HSE06 on r2SCAN geometries gives Ge-substituted 4H-SiC (P63mc, 6.25% of C atoms replaced, dopant density 3.0×10²¹ cm⁻³) (neutral dopants periodically arranged on hexagonal sites (4 Si neighbors, symmetry 3m), undoped lattice constants from r2SCAN, SOC omitted) (remark: not checked against measurements; another form is close in energy, and other methods may prefer it) a shift on doping of the lowest level into which the conduction band edge splits of -0.482 eV, a spectral weight of the lowest level into which the conduction band edge splits of 22 %, a shift on doping of the second-lowest level into which the conduction band edge splits of -0.122 eV, a spectral weight of the second-lowest level into which the conduction band edge splits of 8 %, a shift on doping of the third-lowest level into which the conduction band edge splits of 0.112 eV and a spectral weight of the third-lowest level into which the conduction band edge splits of 62 %. ωB97M-V//ωB97X-D3(BJ) gives gaseous 1,4-C6H4(NH2)2 (name: 1,4-diaminobenzene) a vertical ionization energy of 7.13 eV and an adiabatic ionization energy of 6.59 eV.